First-principles data

crystal & system & method & remark & TS energy shift, covered minus clean surface, gas-referenced [eV] \\
\hline
scission of Ti(C$_6$H$_6$)$_2$* into Ti(C$_6$H$_6$)* and C$_6$H$_6$* on Si-terminated TiSi$_2$ (111) in the C54 structure, precovered with 13.2 H atoms per nm² & lateral cell area: 1.82 nm² & r2SCAN+rVV10//rev-vdW-DF2 & the same calculation in rev-vdW-DF2 missed its lab check on clean surfaces' barriers; the layer has a lower arrangement that the search missed; the surface itself rearranges; counts from the reactant's rearranged layer; the search may have missed a lower arrangement of the layer; may include a further rebuilding of the surface; DFT didn't follow the whole path; the saddle is mainly another motion than the bond's breaking; it binds differently on the clean surface; the clean surface's value is doubtful & 0.38 \\
NH$_3$* → NH$_2$* + H* on EtCp-precovered Ru(10$\bar{1}$5) (1.8 EtCp/nm²) & lateral cell area: 1.69 nm² & r2SCAN+rVV10//rev-vdW-DF2 & the same calculation in rev-vdW-DF2 missed its lab check on clean surfaces' barriers; the clean surface's cell may differ in width & 0.37 \\
the reaction H2O2* → 2 OH* on Rh(111) precovered with 1.9 (EtCp) per nm² & 1.57 nm² cell & rev-vdW-DF2 & this method missed its lab check on clean surfaces' barriers; the clean surface's cell may differ in width; the clean surface's value is doubtful; the top lies below the separated reactants or products & -0.08 \\
the reaction CH3CH2I* → CH3CHI* + H* on Ir(111) precovered with 2.5 Me-amd per nm² & 1.61 nm² cell, Me-amd: N,N'-dimethylacetamidinate & r2SCAN+rVV10//rev-vdW-DF2 & the same calculation in rev-vdW-DF2 missed its lab check on clean surfaces' barriers; the clean surface's cell may differ in width & 0.66 \\
dissociation of adsorbed Ni(CO)$_4$ into adsorbed Ni(CO)$_3$ and CO on the Ni/Si-terminated NiSi(111) surface bearing 3.5 CH$_3$ per nm² & lateral cell area: 1.16 nm² & RPBE//rev-vdW-DF2 & the layer rearranges into a higher form than its reference, and a lower one may exist; it binds differently on the clean surface; the clean surface's value is doubtful & 0.86 \\
the reaction TiCpCl3* + H* → TiCpCl2* + HCl* on Al-terminated Al3Ti(110) precovered with 17.1 H per nm² & 1.4 nm² cell & optB88-vdW//rev-vdW-DF2 & the same calculation in rev-vdW-DF2 missed its lab check on clean surfaces' barriers; the layer rearranges into a higher form than its reference, and a lower one may exist; the search may have missed a lower arrangement of the layer; the clean surface's value is doubtful; it binds differently on the clean surface & 1.29 \\
the reaction HCl* → Cl* + H* on Al-terminated RuAl(100) precovered with 5.6 Cl per nm² & 1.07 nm² cell & RPBE//rev-vdW-DF2 & the search may have missed a lower arrangement of the layer; it binds differently on the clean surface; the clean surface's value is doubtful & 0.13 \\
the reaction Mo(CH2CHCH2)Cp(CO)2* → Mo(cyclo[CCHCHCHCH])(CH2CHCH2)(CO)2* + H* on Mo(321) precovered with 10.8 O per nm² & 1.67 nm² cell & RPBE//rev-vdW-DF2 & the barrier may be far too high, as the path may not begin at the reactant's lowest pose; the clean surface was searched harder than the layer; it binds differently on the clean surface & 4.17 \\
reaction AlCl3* → AlCl2* + Cl* on Al/Sc-terminated Al3Sc(111) precovered with 2.5 (MeCp) per nm² & lateral cell area: 2.03 nm² & RPBE//rev-vdW-DF2 & the saddle has no imaginary mode on a rigid slab; the surface itself rearranges; the layer rearranges into a higher form than its reference, and a lower one may exist; may include a further rebuilding of the surface; the clean surface's cell may differ in width & 1.01 \\
cleavage of WOF$_4$* into WOF$_3$* + F* on a tetragonal WSi$_2$(112) slab terminated by Si and pre-covered by 4.8 CH$_3$ per nm² & lateral cell area: 1.24 nm² & optB88-vdW//rev-vdW-DF2 & the same calculation in rev-vdW-DF2 missed its lab check on clean surfaces' barriers; the layer rearranges into a higher form than its reference, and a lower one may exist; it binds differently on the clean surface; the clean surface's value is doubtful & 1.27 \\
reaction TiF4* → TiF3* + F* on Al-terminated γ-TiAl(110) precovered with 8.8 CH3 per nm² & lateral cell area: 1.37 nm² & r2SCAN+rVV10//rev-vdW-DF2 & the same calculation in rev-vdW-DF2 missed its lab check on clean surfaces' barriers; the layer has a lower arrangement that the search missed; the barrier may be too high, as the path starts above the reactants' lowest state; the surface itself rearranges; the layer rearranges into a higher form than its reference, and a lower one may exist; the search may have missed a lower arrangement of the layer; may include a further rebuilding of the surface; the layer is metastable; the slab's lower magnetic state isn't used & 0.54 \\
reaction Cu(hfac)(cod)* → Cu(CF3C(O)CC(CF3)O)(cod)* + H* on Al-terminated θ-CuAl2(001) precovered with 15.9 Al per nm² & 1.83 nm² cell, cod: 1,5-cyclooctadiene, hfac: hexafluoroacetylacetonate & r2SCAN+rVV10//rev-vdW-DF2 & the same calculation in rev-vdW-DF2 missed its lab check on clean surfaces' barriers; the surface itself rearranges; the clean surface was searched harder than the layer; it binds differently on the clean surface & 0.64 \\